1. LiGaSSe, two-dimensional (2D) nanosheet, on the lattice of InGaSSe: HSE06 calculated energy gap 0.90 eV
2. SrBaHf2O6 (P4/mmm, tetragonal): HSE06@PBE calculated energy gap 5.51 eV
3. SnSi3C2Ge2 (Pm, monoclinic), +1.6% biaxial strain in the (010) plane: r2SCAN calculated energy gap 0.00 eV
4. LaYAl2O6 (I-42m, tetragonal), +1.6% uniaxial strain along [100]: mBJ calculated energy gap 4.90 eV